{"formula": "Rb4CdBr6", "sg": "R-3c", "case": "(01-12) slab, a half-occupied layer of Rb termination above Br", "xc": "r²SCAN+rVV10", "scalar surface stress ½ Tr f (positive if tensile) [N/m]": 0.1}
{"formula": "chalcopyrite ZnSnSb2", "case": "(001) slab, a half-occupied layer of Sb termination above ZnSn", "xc": "r²SCAN+rVV10", "scalar surface stress ½ Tr f (positive if tensile) [N/m]": 0.7}
{"formula": "LaGe5", "sg": "Immm", "case": "(001) slab, a half-occupied layer of LaGe termination above 2 Ge", "xc": "DFT-r2SCAN", "scalar surface stress ½ Tr f (positive if tensile) [N/m]": 0.1}
{"formula": "MnAu", "sg": "P4/mmm", "case": "(100) surface, ending in half a plane of Au over Mn", "xc": "DFT-r2SCAN", "scalar surface stress ½ Tr f (positive if tensile) [N/m]": 1.2}
{"formula": "CaF2-type PtAl2", "case": "(100) slab, a half-occupied layer of Pt termination above 2 Al", "xc": "DFT-r2SCAN", "scalar surface stress ½ Tr f (positive if tensile) [N/m]": 0.7}
{"formula": "Ti2Te3", "sg": "P21/m", "case": "(10-2) slab, Te termination above Te, Ti and Ti", "xc": "r²SCAN+rVV10", "scalar surface stress ½ Tr f (positive if tensile) [N/m]": 0.2}
{"formula": "body-centered cubic Mg", "case": "(100) slab, a half-occupied layer of Mg termination above Mg", "xc": "DFT-r2SCAN", "scalar surface stress ½ Tr f (positive if tensile) [N/m]": 1.1}
{"formula": "Nd3CuGeS7", "sg": "P63", "case": "(10-10) slab, S termination above S and Nd", "xc": "DFT-r2SCAN", "remark": "4f levels left out", "scalar surface stress ½ Tr f (positive if tensile) [N/m]": 0.9}
{"formula": "Ag3F4", "sg": "P63/m", "case": "(10-10) surface, ending in Ag over AgF2", "xc": "DFT-r2SCAN", "scalar surface stress ½ Tr f (positive if tensile) [N/m]": 0.5}
{"formula": "CeRh2Ge2", "sg": "I4/mmm", "case": "(103) slab, Rh termination above Ge", "xc": "DFT-r2SCAN", "scalar surface stress ½ Tr f (positive if tensile) [N/m]": -1.0}
{"formula": "cadmoselite (CdSe)", "case": "(10-10) slab, CdSe termination above CdSe", "xc": "r²SCAN+rVV10", "scalar surface stress ½ Tr f (positive if tensile) [N/m]": 0.2}
{"formula": "CaNi5Si2", "sg": "Immm", "case": "(100) slab, CaNi5Si2 termination above CaNi5Si2", "xc": "DFT-r2SCAN", "scalar surface stress ½ Tr f (positive if tensile) [N/m]": 1.6}
{"formula": "Sc3AlO", "sg": "Cmcm", "case": "(130) slab, Al termination above 3 Sc", "xc": "DFT-r2SCAN", "scalar surface stress ½ Tr f (positive if tensile) [N/m]": 1.1}
{"formula": "Co", "sg": "Fm-3m", "case": "(110) surface, ending in Co over Co", "xc": "DFT-r2SCAN", "scalar surface stress ½ Tr f (positive if tensile) [N/m]": 1.5}
{"formula": "Ag2HgSnTe2Se2", "sg": "Fmm2", "case": "(010) slab, a half-occupied layer of Ag2Te2 termination above HgSnSe2", "xc": "r²SCAN+rVV10", "scalar surface stress ½ Tr f (positive if tensile) [N/m]": 0.2}
{"formula": "BaAu2SnS4", "sg": "C2221", "case": "(001) slab, a half-occupied layer of Ba termination above S", "xc": "r²SCAN+rVV10", "scalar surface stress ½ Tr f (positive if tensile) [N/m]": 0.2}
{"formula": "LaSb2", "sg": "Cmce", "case": "(110) slab, LaSb (out of LaSb2) termination above Sb (out of LaSb2) and LaSb2", "xc": "r²SCAN+rVV10", "scalar surface stress ½ Tr f (positive if tensile) [N/m]": 1.1}
{"formula": "Na2Mn3Cl8", "sg": "R-3m", "case": "(0001) surface, ending in Na over 4 Cl", "xc": "r²SCAN+U", "scalar surface stress ½ Tr f (positive if tensile) [N/m]": -0.6}
{"formula": "BaGaGe", "sg": "P63/mmc", "case": "(10-10) slab, a half-occupied layer of Ba termination above GaGe", "xc": "DFT-r2SCAN", "scalar surface stress ½ Tr f (positive if tensile) [N/m]": 0.6}
{"formula": "MgIn8", "sg": "I4/mmm", "case": "(110) surface, ending in 3 In over MgIn2", "xc": "DFT-r2SCAN", "scalar surface stress ½ Tr f (positive if tensile) [N/m]": 1.6}
{"formula": "HoRu2SiC", "sg": "Cmcm", "case": "(112) slab, Ru termination above Si", "xc": "DFT-r2SCAN", "scalar surface stress ½ Tr f (positive if tensile) [N/m]": 2.0}
{"formula": "RbYbO2", "sg": "R-3m", "case": "(10-11) surface, ending in half a plane of Rb over O", "xc": "DFT-r2SCAN", "scalar surface stress ½ Tr f (positive if tensile) [N/m]": 0.5}
{"formula": "La4Mg7Ge6", "sg": "C2/m", "case": "(100) slab, La termination above Mg", "xc": "DFT-r2SCAN", "scalar surface stress ½ Tr f (positive if tensile) [N/m]": 1.1}
{"formula": "Sr2ZnRuO6", "sg": "C2/m", "case": "(20-1) slab, a half-occupied layer of Zn termination above SrO2", "xc": "DFT-r2SCAN", "scalar surface stress ½ Tr f (positive if tensile) [N/m]": -0.5}